Simulation summary

We ran MACE-MPA-0 (machine-learned potential) on ordered Hf₀.₅Zr₀.₅As₂ (Pmn2₁, #31) (+1.5% (100) biaxial strain) and found that its volume is 19.4 Å^3/atom.